Simulation summary

With r²SCAN, we obtain for orthorhombic Sn3Ge (tin germanide) (Pna21, No. 33) a formation energy per atom of 0.04 eV/atom.
Calculations on cubic Mg4Ni4GeSb3 (P-43m, No. 215) with r²SCAN+rVV10 yield a formation energy per atom of -0.36 eV/atom.
With r²SCAN, we obtain for rhombohedral Mg4Ti3TaN8 (magnesium titanium tantalum nitride) (R-3m, No. 166) a formation energy per atom of -1.52 eV/atom.
With r²SCAN+rVV10, we obtain for tetragonal Rb4O (rubidium oxide) (I4/mmm, No. 139) a formation energy per atom of -0.64 eV/atom.
With r²SCAN, we obtain for VO2 (P42nm) (no spin) a formation energy per atom of -2.56 eV/atom. In the lab, VO2 (distorted TiO2 type, P21/c) shows a formation enthalpy of -718 kJ/mol.
With r²SCAN, we obtain for trigonal Co4Cr2O9 (cobalt chromium oxide) (P321, No. 150) a formation energy per atom of -1.68 eV/atom.
With r²SCAN, we obtain for orthorhombic AuGe (gold germanide) (Pmma, No. 51) a formation energy per atom of 0.04 eV/atom.
Calculations on monoclinic Na10Cu5Ti4SnO20 (C2/m, No. 12) with r²SCAN+U yield a formation energy per atom of -2.07 eV/atom.
With r²SCAN+rVV10, we obtain for rhombohedral RbTlS2 (rubidium thallium sulfide) (R-3m, No. 166) a formation energy per atom of -0.72 eV/atom.
With r²SCAN+rVV10, we obtain for cubic La7Po8 (Fm-3m, No. 225) a formation energy per atom of -1.51 eV/atom.
Calculations on tetragonal YAuH2 (yttrium gold hydride) (P4/nmm, No. 129) with PBEsol yield a formation energy per atom of -0.63 eV/atom.
Calculations on Zr2VCo2 (Immm) with revTPSS yield a formation energy per atom of -0.27 eV/atom.
With r²SCAN, we obtain for orthorhombic MgSc3CrZr3N8 (Pmmm, No. 47) a formation energy per atom of -1.82 eV/atom.
Calculations on UNi3 (P63/mmc) with r²SCAN yield a formation energy per atom of -0.19 eV/atom.
With r²SCAN, we obtain for rhombohedral HfTa6Fe8Sb7 (hafnium tantalum iron antimonide) (R3, No. 146) a formation energy per atom of -0.14 eV/atom.
Calculations on MgCN2 (R-3m) with r²SCANh yield a formation energy per atom of -0.75 eV/atom. In experiments on it, the formation enthalpy is -61 kcal/mol, or -0.661 eV/atom (298 K).
With r²SCAN, we obtain for tetragonal Tl2HgSnS4 (thallium mercury tin sulfide) (I-42m, No. 121) a formation energy per atom of -0.43 eV/atom.
With r²SCAN+rVV10, we obtain for chalcopyrite CuAlSe2 (I-42d, No. 122) a formation energy per atom of -0.74 eV/atom.
Calculations on orthorhombic HfZrAl5Si (hafnium zirconium aluminum silicide) (Pmm2, No. 25) with r²SCAN yield a formation energy per atom of -0.46 eV/atom.
With r²SCAN, we obtain for LiCaSb (Pnma) a formation energy per atom of -1.11 eV/atom.
With r²SCAN, we obtain for orthorhombic NdNiGe3 (neodymium nickel germanide) (Cmmm, No. 65) a formation energy per atom of -0.63 eV/atom.
Calculations on cubic LiSc3C (lithium scandium carbide) (Pm-3m, No. 221) with r²SCAN yield a formation energy per atom of -0.22 eV/atom.
With HSE06+D3, we obtain for cubic PF3 (I-43d, No. 220) a formation energy per atom of -2.43 eV/atom.
With r²SCAN, we obtain for Sr2(NO3)(OH)3 (P-62m) a formation energy per atom of -1.69 eV/atom.
With PBEsol, we obtain for Ta6Nb4O7 (P4/mmm) a formation energy per atom of -1.70 eV/atom.
Calculations on orthorhombic CaCdSiS4 (Ama2, No. 40) with r²SCAN+rVV10 yield a formation energy per atom of -1.28 eV/atom.
Calculations on orthorhombic PHF4 (Cmcm, No. 63) with r²SCAN+rVV10 yield a formation energy per atom of -2.28 eV/atom.
With r²SCAN, we obtain for orthorhombic TiCuB (titanium copper boride) (Cmcm, No. 63) a formation energy per atom of -0.64 eV/atom.
With r²SCAN, we obtain for Hf2BTe MAX phase a formation energy per atom of -0.87 eV/atom.
With r²SCAN+rVV10, we obtain for InGe3Te (P63mc) a formation energy per atom of -0.14 eV/atom.
Calculations on orthorhombic Cu2O3 (copper oxide) (Fdd2, No. 43) with r²SCAN yield a formation energy per atom of -0.53 eV/atom.
With r²SCAN+rVV10, we obtain for orthorhombic InSb (indium antimonide) (Pbam, No. 55) a formation energy per atom of -0.16 eV/atom. As measured, InSb (F-43m) has a formation enthalpy of -30.5 kJ/mol (298.15 K).